When SrCaAuSb (F-43m) is calculated with HSE06, the E$_{f}$ is -0.95 eV atom⁻¹.
When PdNi$_{3}$Si$_{4}$ (#38) is calculated with r²SCAN, the E$_{f}$ is -0.40 eV atom⁻¹.
When LaPdAgGa$_{2}$ (#119) is calculated with r²SCAN, the E$_{f}$ is -0.62 eV atom⁻¹.
We ran r²SCAN on CaAl$_{4}$As$_{4}$Se (#160) and found that its E$_{f}$ is -0.83 eV atom⁻¹.
When MgSn$_{3}$O$_{4}$ (#38) is calculated with r²SCAN+rVV10, the E$_{f}$ is -1.69 eV atom⁻¹.
We ran TPSS on Hf$_{2}$N$_{2}$Se (#71) (remark: doubtful: it includes the strain energy of another functional's geometry) and found that its E$_{f}$ is -1.67 eV atom⁻¹.
We ran LDA on Ru$_{2}$CuAl (#99) and found that its E$_{f}$ is -0.17 eV atom⁻¹.
When Ca$_{2}$CuPtN (#123) is calculated with r²SCAN, the E$_{f}$ is -0.72 eV atom⁻¹.
We ran LDA on YHfPt$_{4}$Si$_{2}$ (#187) and found that its E$_{f}$ is -1.09 eV atom⁻¹.
We ran PBEsol+D3 on Cd$_{6}$S$_{5}$Se (#157) (remark: doubtful: it includes the strain energy of another functional's geometry) and found that its E$_{f}$ is -0.65 eV atom⁻¹.
We ran r²SCAN on LaAuSi (#47) and found that its E$_{f}$ is -0.92 eV atom⁻¹.
When Ge5Si3 (R3m) is calculated with r²SCAN, the E$_{f}$ is 0.01 eV atom⁻¹.
When CsMgBeF5 (P1) is calculated with PET-MAD-S 1.6 (machine-learned potential), the E$_{f}$ is -3.47 eV atom⁻¹.
We ran HSE06 on Au$_{3}$P$_{2}$ (#115) and found that its E$_{f}$ is 0.34 eV atom⁻¹.
When Cs2 Te4 Ti1 Zn1 (I-42m) is calculated with HSE06, the E$_{f}$ is -0.90 eV atom⁻¹.
When Mg$_{3}$Pd$_{4}$Zn$_{2}$ (#164) is calculated with PBEsol, the E$_{f}$ is -0.58 eV atom⁻¹.
When Cu$_{2}$Sn (#225) is calculated with PBEsol, the E$_{f}$ is 0.26 eV atom⁻¹.
When Mg2HgZnSeTe3 (Cm) is calculated with PBEsol, the E$_{f}$ is -0.57 eV atom⁻¹.
When IrSb (#194) is calculated with MS1, the E$_{f}$ is -0.22 eV atom⁻¹.
When V$_{2}$CSn MAX phase (#194) is calculated with PET-OMat-S (machine-learned potential), the E$_{f}$ is -0.38 eV atom⁻¹.
We ran PBEsol on PtRhAl$_{2}$ (#139) and found that its E$_{f}$ is -1.02 eV atom⁻¹.
We ran r²SCAN+D3(BJ) on In$_{3}$GaSe$_{2}$S$_{2}$ (#8) and found that its E$_{f}$ is -0.67 eV atom⁻¹.
When Ti$_{4}$C$_{3}$ (#160) is calculated with HSE06 (remark: doubtful: it includes the strain energy of another functional's geometry), the E$_{f}$ is -0.90 eV atom⁻¹.
When Y$_{2}$IrSi (#38) is calculated with MACE-MPA-0 (machine-learned potential), the E$_{f}$ is -0.87 eV atom⁻¹.
We ran r²SCAN on Al$_{4}$NP$_{2}$As (#8) and found that its E$_{f}$ is -0.74 eV atom⁻¹.
We ran r²SCAN+rVV10 on Rh$_{2}$AlSi$_{2}$ (#164) and found that its E$_{f}$ is -0.72 eV atom⁻¹.
We ran PET-OMAD-S (machine-learned potential) on BaSrCd2Zn2 (P-3m1) and found that its E$_{f}$ is -0.24 eV atom⁻¹.
We ran vdW-DF3-opt2 on Nb$_{2}$Si (#194) and found that its E$_{f}$ is -0.34 eV atom⁻¹.
When MgHfPt$_{2}$ (#225) is calculated with PBEsol, the E$_{f}$ is -0.99 eV atom⁻¹.
We ran MACE-MPA-0 (machine-learned potential) on MgCd$_{2}$HgTe$_{4}$ (#111) and found that its E$_{f}$ is -0.51 eV atom⁻¹.
When SrBaNH (#160) is calculated with PET-OMAD-S (machine-learned potential), the E$_{f}$ is -0.63 eV atom⁻¹.
We ran SevenNet-l3i5 (machine-learned potential) on Hf$_{2}$ZrTa$_{3}$Mn$_{6}$ (#65) and found that its E$_{f}$ is -0.15 eV atom⁻¹.